orthorhombic SnZrPb2O6 in Pmm2, no. 25
functional: r²SCAN
conduction-band effective mass: 0.35 mₑ

monoclinic ordered MgGe0.5Si0.5N2 in Pc, no. 7
functional: GGA-PBE
conduction-band effective mass: 0.30 mₑ

monoclinic ordered MnS0.5Te0.5 in Pm, no. 6, uniaxially strained by +1.5% along [100]
functional: GGA-PBE
remark: doubtful: the gap is so narrow that the bands may be inverted
conduction-band effective mass: 3.62 mₑ

trigonal ordered In0.125Ga0.875Se in P3m1, no. 156
functional: PBE+D3
conduction-band effective mass: 0.12 mₑ

1T-HfS2 in P-3m1
functional: LAK
conduction-band effective mass: 0.62 mₑ

Mn2Ta2O7 in Fd-3m, +1.6% biaxial strain in the (001) plane
functional: GGA-PBE
remark: not the ground state
conduction-band effective mass: 0.40 mₑ

monoclinic H2YGaO4 in Pm, no. 6
functional: GGA-PBE
conduction-band effective mass: 0.39 mₑ

rhombohedral BiLiO3 in R-3, no. 148
functional: r²SCAN
conduction-band effective mass: 0.39 mₑ

rhombohedral ScLiF4 in R-3m, no. 166
functional: r²SCAN
remark: doubtful
conduction-band effective mass: 7.87 mₑ

cubic BaHF in F-43m, no. 216
functional: LDA
conduction-band effective mass: 1.58 mₑ

Zr3Se2S4 in P-1, -0.5% biaxial strain in the (001) plane
functional: r2SCAN+D3(BJ)
remark: doubtful
conduction-band effective mass: 0.58 mₑ

thenardite (Na2SO4) in Fddd, no. 70
functional: RPBE
conduction-band effective mass: 0.54 mₑ

lonsdaleite (C), under biaxial strain of +1.6% in the (0001) plane
functional: RPBE
conduction-band effective mass: 0.40 mₑ
experiment: unstrained C (diamond, Fd-3m): electron mass 0.386 m_e (single crystal, conductivity, time-resolved cyclotron resonance)

Sc2O3 in R3m, -2.4% uniaxial strain along [11-20]
functional: r²SCAN
conduction-band effective mass: 0.84 mₑ

TiPbBr6, two-dimensional crystal, +1.6% uniaxial strain along the shortest lattice vector
functional: LDA
remark: doubtful
conduction-band effective mass: 2.24 mₑ

PtS2, sheet, +4% biaxial strain in its plane
functional: GFN1-xTB (tight binding)
conduction-band effective mass: 0.79 mₑ

rhombohedral ordered In0.5Ga0.5S in R3m, no. 160
functional: rVV10
conduction-band effective mass: 0.14 mₑ

SrPbSn2O6 in I-42m
functional: AM05
conduction-band effective mass: 0.43 mₑ

rhombohedral AlBiO3 in R3m, no. 160, under biaxial strain of +3% in the (0001) plane
functional: mBJ
conduction-band effective mass: 0.40 mₑ

Sr2ZrPbO6 in P4mm
functional: GGA-PBE
conduction-band effective mass: 0.23 mₑ

Ge3Si3N8 in P-6, -3% biaxial strain in the (0001) plane, other dimensions held
functional: GGA-PBE
conduction-band effective mass: 0.41 mₑ

rhombohedral ordered Sc0.8Ga0.2N in R-3m, no. 166
functional: GGA-PBE
conduction-band effective mass: 0.31 mₑ

hexagonal SnC in P6_3mc, no. 186
functional: LDA
conduction-band effective mass: 0.10 mₑ

orthorhombic ordered Cd0.8Zn0.2Te in Imm2, no. 44
functional: PBE+D3
conduction-band effective mass: 0.06 mₑ

defect chalcopyrite Ga2HgSe4, -3% equibiaxial strain in (110), other strain components zero
functional: WC
conduction-band effective mass: 0.11 mₑ

orthorhombic Ti2HfSiO8 in Pmmm, no. 47
functional: GGA-PBEsol
conduction-band effective mass: 0.90 mₑ

GeC5 in P3m1, -1.2% biaxial strain in the (0001) plane
functional: LDA
conduction-band effective mass: 0.43 mₑ

orthorhombic ordered Ca0.5Sr0.5TiO3 in Pmm2, no. 25, under biaxial strain of -1.5% in the (001) plane
functional: GGA-PBEsol
remark: doubtful
conduction-band effective mass: 0.69 mₑ

monoclinic Sn3HfO8 in C2/m, no. 12, same cell size and shape as HfTi3O8
functional: GGA-PBE
conduction-band effective mass: 0.33 mₑ

NaBaZrBiO6 in F-43m, -0.5% biaxial strain in the (001) plane
functional: GGA-PBEsol
remark: doubtful
conduction-band effective mass: 0.34 mₑ

C5Si in P3m1
functional: non-SCC DFTB+LJ (tight binding)
conduction-band effective mass: 0.57 mₑ

anatase-type SnO2, +2.4% equibiaxial strain in (001), other strain components zero
functional: PBE+D3
conduction-band effective mass: 0.22 mₑ
experiment: unstrained SnO2 (P42/mnm): electron mass 0.3 m_e (density-of-states)